Simulation summary

## Ga₃AlAs₂Sb₂ [Cm, monoclinic], (010) slab, 10.5 Å film
BEEF-vdW results
remark: doubtful: it includes the strain energy of another functional's geometry
E_surf: 0.51 J m-2

## Cd₂HgTe₃ [Pmn2₁, orthorhombic], (010) slab, 13.8 Å film
DFT-PBEsol results
E_surf: 0.17 J m-2

## TiV2Ru [F-43m], (110) surface, 6.4 Å film
DFT (r2SCAN) results
E_surf: 2.69 J m-2

## Zr₅Mo [P4/mmm, tetragonal], (110) slab, 7.0 Å film
hybrid DFT (HSE06) results
remark: doubtful: it includes the strain energy of another functional's geometry
E_surf: 1.62 J m-2

## Co [P6/mmm, hexagonal], (0001) slab, 8.0 Å film
PET-OMat-S (machine-learned potential) results
E_surf: 2.26 J m-2
expt.: Co (Fm-3m): mean surface energy 2.282 J/m² (high temperature, near melting point)

## Ir4Rh3 [I4/mmm], (101) surface, 8.0 Å film
MACE-MPA-0 (machine-learned potential) results
E_surf: 2.77 J m-2

## YNi4As2 [P42/mnm], (001) surface, 5.6 Å film
hybrid DFT (HSE06) results
remark: doubtful: it includes the strain energy of another functional's geometry
E_surf: 1.61 J m-2

## CsHIF₇ [P-1, triclinic], (010) slab, 15.5 Å film
PET-MAD-S 1.6 (machine-learned potential) results
E_surf: 0.21 J m-2